Compound; Space group; Functional; States at the Fermi level per eV per atom of its element (Ru 4d); States at the Fermi level per eV per atom of its element (V 3d); States at the Fermi level per eV per atom of its element (Ge 4s); States at the Fermi level per eV per atom of its element (Ge 4p)
VRu2Ge; P4/mmm; DFT-r2SCAN; 0.17; 0.99; 0.033; 0.018